Simulation summary

According to r2SCAN+D4, NbTeBr3 (space group P2/c, No. 13) has a reaction energy for loss of bromine as a solid of 0.86 eV atom⁻¹ and a mass of bromine liberated in step 1 relative to initial sample mass of 11.6 %.
At the r²SCAN level, ReO(PO4) (space group C2/c, No. 15) shows a max. atomic moment of 0.76 μB, a saturation magnetic polarisation Js of 0.00 T and a ferromagnetic stabilization energy relative to the lowest competing magnetic order of -39 meV per magnetic atom.
At the r²SCAN level, Cs2PdI4Br2 (space group I4/mmm, No. 139) shows a volume per atom of 40.1 Å3/atom.
According to PBE, K3AlSb2 (space group Ibam, No. 72) has a formation energy per atom of -0.45 eV atom⁻¹.
When YMnO3 (hexagonal, P63cm) is measured, the density is 5.14 g/cm³ (single crystal). At the r2SCAN+U level, orthorhombic YMnO3 (space group Pnma, No. 62) shows a mass density of 5.60 g/cm3 and an energy above the convex hull of competing phases of 7 meV/atom.
According to PBE, GdCr2B6 (space group Immm, No. 71) has a max. atomic moment of 6.84 μB, a saturation magnetic polarisation Js of 0.91 T, a spin polarization ratio at the Fermi energy (absolute value) of 0.0 % and a ferromagnetic stabilization energy relative to the lowest competing magnetic order of 8 meV per magnetic atom.
According to optB86b-vdW, TlAgS (space group Pnma, No. 62) has a volume per atom of 23.6 Å3/atom.
At the PBE level, VSiB (space group Cmcm, No. 63) shows a magnetization M of 0.00 μB/atom.
According to r²SCAN, CuMnInSe3 (space group Cm) has a mass density of 5.27 g/cm3, an energy above the convex hull of competing phases of 16 meV/atom and a cohesive energy Ec of 3.52 eV atom⁻¹.
At the r2SCAN+U level, NaV2O4 (space group C2/m, No. 12) (element: Na) shows an average Na binding energy of 2.98 eV atom⁻¹, an average voltage for complete sodium deintercalation of 2.98 V, a ΔV/V0 on Na insertion (V0 = volume of the Na-free host) of 22.6 % and an energy above the convex hull of competing phases for the host emptied of all sodium of 160 meV/atom.
At the PBE level, Ce2Co3Be (space group R-3m) shows a magnetization M of 0.00 μB/atom.
At the r²SCAN level, NaBTeO5 (space group C2/c, No. 15) shows a magnetization M of 0.00 μB/atom.